Formula	Symmetry	System	Method	Result
Sb3Al5PAs7	Pm, #6	-	SCAN+rVV10	reflectance (589 nm) 41.90 %; optical constant n at 589 nm 3.829; 589 nm extinction coefficient 1.744; optical constant n at 193 nm 1.222; 193 nm extinction coefficient 2.371
Sc4La4Ge4CN	Cmmm, #65	+2.4% uniaxial strain along [100]	PBEsol	calculated Eg 0.00 eV